Calculated properties

r2SCAN meta-GGA run on Ca2Pd2Sn (C2/c) finished: ρ = 5.99 g/cm^3, cohesive energy = 3.94 eV/atom, density of states at the Fermi level = 0.63 per eV per atom
r2SCAN meta-GGA run on La5In2 (No. 15) finished: ρ = 6.54 g/cm^3, formation energy ΔE_cp relative to the most competing phases = 43 meV/atom, cohesive energy = 3.89 eV/atom, density of states at the Fermi level = 1.04 per eV per atom
r²SCAN+rVV10 run on V6PtGa (Pm-3) finished: ρ = 8.75 g/cm^3, formation energy ΔE_cp relative to the most competing phases = 5 meV/atom, cohesive energy = 5.20 eV/atom, density of states at the Fermi level = 0.92 per eV per atom
r²SCAN+rVV10 run on CuMg24Zn7Te32 (P-42m) finished: ρ = 4.21 g/cm^3, formation energy ΔE_cp relative to the most competing phases = 29 meV/atom, cohesive energy = 3.04 eV/atom, density of states at the Fermi level = 0.00 per eV per atom
OFR2 run on Ti2AlN (P63/mmc) finished: ρ = 4.39 g/cm^3, density of states at the Fermi level = 0.47 per eV per atom; vs observed: density = 4.3 g/cm³ (hexagonal H phase, calculated from lattice parameters)
r2SCAN meta-GGA run on Hf2NbMn3 (P63/mmc) finished: ρ = 10.13 g/cm^3, formation energy ΔE_cp relative to the most competing phases = 27 meV/atom, cohesive energy = 4.94 eV/atom, density of states at the Fermi level = 0.80 per eV per atom
r²SCANh run on BeSn7Nb8O28 (No. 5), spin polarisation off finished: ρ = 5.35 g/cm^3
r2SCAN meta-GGA run on KCu2NbS4 (Ama2) finished: ρ = 3.41 g/cm^3, formation energy ΔE_cp relative to the most competing phases = -8 meV/atom, cohesive energy = 4.36 eV/atom
r²SCAN+D4 run on Hg2TeI3 (No. 14) finished: ρ = 6.67 g/cm^3, formation energy ΔE_cp relative to the most competing phases = -5 meV/atom
r²SCAN+rVV10 run on Ti7RuS24 (No. 8) finished: ρ = 3.35 g/cm^3, formation energy ΔE_cp relative to the most competing phases = 55 meV/atom, cohesive energy = 4.60 eV/atom
r2SCAN meta-GGA run on Gd3Bi2O8 (Cm) finished: ρ = 8.34 g/cm^3, formation energy ΔE_cp relative to the most competing phases = 98 meV/atom, cohesive energy = 5.62 eV/atom
r2SCAN meta-GGA run on Ta3GaB (No. 63) finished: ρ = 13.71 g/cm^3, cohesive energy = 7.06 eV/atom, density of states at the Fermi level = 0.359 per eV per atom